Simulation summary

## monoclinic SrSb<sub>2</sub>O<sub>6</sub> [C2/m]
r2SCAN meta-GGA results
avg. distance from Sb to its 5 NNs: 1.991 Å